We ran r2SCAN+rVV10 on Na2Se2 (P63/mmc) and found that its EFG Vzz (Se) is 60.8 ×10²¹ V/m² and its η of the EFG at Se is 0.00.